Computed values

amorphous InGaZnO4 of low density (5.53 g/cm³), Zn atom (with a share of the trapped electrons; neighbours O at 1.93 and 1.97 Å; nearest metal Ga at 2.34 Å; 1.66 Å from the defect) at an O vacancy (charge 0; the missing O was bonded to 2 Ga and 3 Zn; nearest metals Zn at 1.7 Å, Ga at 1.7 Å, Ga at 2.3 Å, Zn at 2.4 Å and Zn at 2.5 Å); LAK on r2SCAN geometries (remark: such values missed their lab check; a learned potential made the glass); ⁶⁷Zn NMR quadrupolar coupling parameter C_Q: 48.0 MHz; quadrupole asymmetry parameter η: 0.66